Within r2SCAN+rVV10, rhombohedral Pt₃RhSe₈ (R3̄m) is found to have a 5d-projected electron count per Pt site in the occupied bands of 8.4, an occupied Pt 5d band centre relative to EF of -3.97 eV, a 4d-projected electron count per Rh site in the occupied bands of 7.9, an occupied Rh 4d band centre relative to EF of -2.43 eV, a 4p-projected electron count per Se site in the occupied bands of 4.3 and an occupied Se 4p band centre relative to EF of -3.29 eV.